{"formula": "Al3CoTi2", "sg": "Pmm2", "xc": "EAM (force field)", "V/N [Å³ per atom]": 16.0}
{"formula": "lead zirconate titanate 50/50", "sg": "P4/mmm", "xc": "DFT-LDA", "ΔH_f [eV per atom]": -2.71}
{"formula": "Sn3Ag2", "sg": "P-3m1", "xc": "DFT (PBE)", "cell length a [angstrom]": 4.666, "cell parameter along the c axis [angstrom]": 6.698, "density [g cm⁻³]": 7.519, "mean nearest-neighbor separation [angstrom]": 2.917}
{"formula": "Hf2BaSrO6", "sg": "P4/mmm", "xc": "DFT (PBE)", "remark": "doubtful", "directionally averaged hole effective mass (harmonic mean) [m_e]": 1.221}